{"compound": "the gas-phase insertion HfF4 + GeH2 → Hf(GeH2F)F3", "method": "collision-limit rate theory on ωB97M-V//ωB97X-D3(BJ)", "remark": "this method missed its lab check on rates; no saddle was found, and the real rate may be far lower; may be far slower at low pressure; the bond is only partly broken in the product", "log10 of an upper limit on the rate constant (cm³ molecule⁻¹ s⁻¹) at 100 °C in the high-pressure limit": -9.5, "log10 of an upper limit on the rate constant (cm³ molecule⁻¹ s⁻¹) at 200 °C in the high-pressure limit": -9.5, "log10 of an upper limit on the rate constant (cm³ molecule⁻¹ s⁻¹) at 300 °C in the high-pressure limit": -9.5, "log10 of an upper limit on the rate constant (cm³ molecule⁻¹ s⁻¹) at 400 °C in the high-pressure limit": -9.5}
{"compound": "bimolecular gas-phase exchange ZrH2Cl2 + AlH3 → ZrH3Cl + AlH2Cl", "method": "collision-limit rate theory on r2SCAN-D4//ωB97X-D3(BJ)", "remark": "not checked against measurements; no saddle was found, and the real rate may be far lower; the pair may be trapped as a complex", "log10 of an upper limit on the rate constant (cm³ molecule⁻¹ s⁻¹) at 100 °C in the high-pressure limit": -17.2, "log10 of an upper limit on the rate constant (cm³ molecule⁻¹ s⁻¹) at 200 °C in the high-pressure limit": -15.4, "log10 of an upper limit on the rate constant (cm³ molecule⁻¹ s⁻¹) at 300 °C in the high-pressure limit": -14.2, "log10 of an upper limit on the rate constant (cm³ molecule⁻¹ s⁻¹) at 400 °C in the high-pressure limit": -13.3}
{"compound": "protolytic ligand substitution of InCl3(g) with HN(CH3)2(g) that produces In(N(CH3)2)Cl2(g) and releases HCl(g)", "method": "collision-limit rate theory on PBE0-D3(BJ)//ωB97X-D3(BJ)", "remark": "the same calculation in ωB97M-V missed its lab check on rates; no saddle was found, and the real rate may be far lower; the pair may be trapped as a complex", "log10 of an upper limit on the rate constant (cm³ molecule⁻¹ s⁻¹) at 100 °C in the high-pressure limit": -22.6, "log10 of an upper limit on the rate constant (cm³ molecule⁻¹ s⁻¹) at 200 °C in the high-pressure limit": -19.9, "log10 of an upper limit on the rate constant (cm³ molecule⁻¹ s⁻¹) at 300 °C in the high-pressure limit": -18.2, "log10 of an upper limit on the rate constant (cm³ molecule⁻¹ s⁻¹) at 400 °C in the high-pressure limit": -17.0}
{"compound": "bimolecular gas-phase exchange ZrCl4 + In(CH3)3 → Zr(CH3)Cl3 + In(CH3)2Cl", "method": "collision-limit rate theory on PW6B95-D3(BJ)//ωB97X-D3(BJ)", "remark": "not checked against measurements; no saddle was found, and the real rate may be far lower", "log10 of an upper limit on the rate constant (cm³ molecule⁻¹ s⁻¹) at 100 °C in the high-pressure limit": -12.2, "log10 of an upper limit on the rate constant (cm³ molecule⁻¹ s⁻¹) at 200 °C in the high-pressure limit": -11.5, "log10 of an upper limit on the rate constant (cm³ molecule⁻¹ s⁻¹) at 300 °C in the high-pressure limit": -11.0, "log10 of an upper limit on the rate constant (cm³ molecule⁻¹ s⁻¹) at 400 °C in the high-pressure limit": -10.6}
{"compound": "bimolecular gas-phase exchange SnCl2 + In(CH3)3 → Sn(CH3)Cl + In(CH3)2Cl", "method": "collision-limit rate theory on PW6B95-D3(BJ)//ωB97X-D3(BJ)", "remark": "not checked against measurements; no saddle was found, and the real rate may be far lower", "log10 of an upper limit on the rate constant (cm³ molecule⁻¹ s⁻¹) at 100 °C in the high-pressure limit": -9.7, "log10 of an upper limit on the rate constant (cm³ molecule⁻¹ s⁻¹) at 200 °C in the high-pressure limit": -9.7, "log10 of an upper limit on the rate constant (cm³ molecule⁻¹ s⁻¹) at 300 °C in the high-pressure limit": -9.7, "log10 of an upper limit on the rate constant (cm³ molecule⁻¹ s⁻¹) at 400 °C in the high-pressure limit": -9.7}
{"compound": "gas-phase abstraction Ru(MeCp)2 + Cl → Ru(cyclo[C(CH2)CHCHCHCH])(MeCp) + HCl", "method": "collision theory for hard spheres 5 Å across", "remark": "not checked against measurements; no saddle was found, and the real rate may be far lower", "log10 of an upper limit on the rate constant (cm³ molecule⁻¹ s⁻¹) at 100 °C in the high-pressure limit": -9.4, "log10 of an upper limit on the rate constant (cm³ molecule⁻¹ s⁻¹) at 200 °C in the high-pressure limit": -9.4, "log10 of an upper limit on the rate constant (cm³ molecule⁻¹ s⁻¹) at 300 °C in the high-pressure limit": -9.3, "log10 of an upper limit on the rate constant (cm³ molecule⁻¹ s⁻¹) at 400 °C in the high-pressure limit": -9.3}
{"compound": "bimolecular gas-phase exchange TaH3F2 + AlH3 → TaH4F + AlH2F", "method": "collision-limit rate theory on PW6B95-D3(BJ)//ωB97X-D3(BJ)", "remark": "not checked against measurements; no saddle was found, and the real rate may be far lower; the pair may be trapped as a complex", "log10 of an upper limit on the rate constant (cm³ molecule⁻¹ s⁻¹) at 100 °C in the high-pressure limit": -14.3, "log10 of an upper limit on the rate constant (cm³ molecule⁻¹ s⁻¹) at 200 °C in the high-pressure limit": -12.9, "log10 of an upper limit on the rate constant (cm³ molecule⁻¹ s⁻¹) at 300 °C in the high-pressure limit": -12.0, "log10 of an upper limit on the rate constant (cm³ molecule⁻¹ s⁻¹) at 400 °C in the high-pressure limit": -11.3}
{"compound": "bimolecular gas-phase exchange TaH3(CH3O)2 + BH3 → TaH4(CH3O) + BH2OCH3", "method": "collision-limit rate theory on r2SCAN-D4//ωB97X-D3(BJ)", "remark": "not checked against measurements; no saddle was found, and the real rate may be far lower; the pair may be trapped as a complex", "log10 of an upper limit on the rate constant (cm³ molecule⁻¹ s⁻¹) at 100 °C in the high-pressure limit": -16.0, "log10 of an upper limit on the rate constant (cm³ molecule⁻¹ s⁻¹) at 200 °C in the high-pressure limit": -14.3, "log10 of an upper limit on the rate constant (cm³ molecule⁻¹ s⁻¹) at 300 °C in the high-pressure limit": -13.1, "log10 of an upper limit on the rate constant (cm³ molecule⁻¹ s⁻¹) at 400 °C in the high-pressure limit": -12.3}